* monoclinic Hf₂TiS₆ (space group C2/m, no. 12): DFT-PBE calculated smallest direct gap 0.576 eV
* tetragonal IrCoAl₂ (space group P4/mmm, no. 123): WC DOS within ~0.2 eV of EF 0.320 states/eV per atom, mean carrier speed at the Fermi energy 3.823 10⁵ m/s, spin polarization around the Fermi energy 15.13 %, largest local spin magnetic moment μ_spin 0.253 Bohr magnetons
* tetragonal Ni₂CuZn₃ (space group P4/mmm, no. 123), +1% (110) biaxial strain: AM05 calculated band-gap energy 0.00 eV
* monoclinic TiVO₄ (space group P2₁/m, no. 11), -3% (100) biaxial strain: PBE+U net magnetic moment μ 0.17 Bohr magnetons per atom
* monoclinic Si₄Ge₃ (space group C2/m, no. 12): DFT-PBE DOS within ~0.2 eV of EF 0.339 states/eV per atom
* vacancy-ordered double perovskite K₂TiCl₆ (space group Fm3̄m, no. 225): GW (G0W0@PBE) calculated band-gap energy 4.62 eV
* HfTa2Ge6 (space group C222), -1% biaxial strain in the (100) plane: SCAN DOS within ~0.2 eV of EF 0.240 states/eV per atom
* wurtzite InSb: DFT-PBEsol (remark: doubtful) polycrystalline shear modulus in the Voigt-Reuss-Hill approximation 19.32 GPa, Hill-averaged Young's modulus 50.38 GPa, C11 70.09 GPa, C12 34.28 GPa, C13 22.71 GPa, C33 85.50 GPa; vs experiment: InSb (zincblende, F-43m): shear modulus 24.2 GPa (isotropic polycrystal average), Young's modulus 61.9 GPa (isotropic polycrystal average)
* hexagonal MoP (space group P6̄m2, no. 187), +1.6% [112̄0] uniaxial strain: DFT-PBE lattice parameter c 3.183 Å, mass density 7.192 g/cm3, average nearest-neighbor distance 2.459 Å, minimum first-shell distance around P 2.459 Å, largest P–ligand distance in the first coordination shell 2.468 Å, mean lateral strain ε_lat -0.390 %; vs experiment: unstrained MoP (P-6m2): density 7.34 g/cm³; unstrained MoP (WC type, hexagonal, P-6m2): a = 3.23, c = 3.207 Å
* cubic Bi₂O₃ (space group Fd3̄m, no. 227): r²SCAN+D3(BJ) wavenumber of the lowest-lying optical phonon at the Brillouin zone centre (negative if imaginary) 36.38 cm⁻¹
* P3Sb (space group Pm): DFT-PBEsol (remark: doubtful) mean carrier speed at the Fermi energy 4.698 10⁵ m/s
* monoclinic In₂GaPAs₂ (space group Cm, no. 8), -1% (001) biaxial strain: SevenNet-l3i5 (machine-learned potential) elastic strain energy 1.641 meV per atom, mean in-plane stress σ∥ (positive = tensile) -0.996 GPa
* rhombohedral TiTaC₂ (space group R3̄m, no. 166), lattice fixed to that of VTaC₂: DFT-PBE DOS within ~0.2 eV of EF 0.282 states/eV per atom, mean carrier speed at the Fermi energy 6.872 10⁵ m/s
* trigonal PtTa₄C₄Sn (space group P3m1, no. 156), at p = 3 GPa: DFT-PBEsol cell volume per atom 15.3 Å^3/atom
* zinc-blende GeC (space group F4̄3m, no. 216): GW (G0W0@PBE) calculated band-gap energy 2.29 eV
* W2MoO9 (space group P-3m1): SevenNet-l3i5 (machine-learned potential) bulk modulus 213 GPa